Simulation summary

Crystal; Space group; Method; Remark; Highest-frequency Γ mode without LO–TO splitting [cm⁻¹]
Lu2Zr2Se7; Fd-3m, No. 227; DFT (PBEsol); without LO-TO splitting; 238
CrRh4; I4/m, No. 87; r2SCAN meta-GGA; without LO-TO splitting; 221